Computed values

When a neutral I atom interacting with a neutral Ir atom in vacuum (zero of energy at infinitely separated atoms, lowest electronic state obtained) is calculated with scalar-relativistic ωB97M-V (remark: not checked against measurements), the interatomic potential energy U(r) at r = 0.9 Å is 514.8 eV, the interatomic potential energy U(r) at r = 1 Å is 326.1 eV and the interatomic potential energy U(r) at r = 1.1 Å is 209.2 eV.

When an isolated pair of neutral Pd and Pt atoms (lowest electronic state found, relative to the separate atoms) is calculated with scalar-relativistic PBE0 (remark: not checked against measurements), the interatomic potential energy U(r) at r = 0.4 Å is 8015.9 eV, the interatomic potential energy U(r) at r = 0.45 Å is 5559.0 eV, the interatomic potential energy U(r) at r = 0.5 Å is 3962.8 eV, the interatomic potential energy U(r) at r = 0.6 Å is 2166.7 eV, the interatomic potential energy U(r) at r = 0.7 Å is 1243.4 eV and the interatomic potential energy U(r) at r = 0.8 Å is 724.0 eV.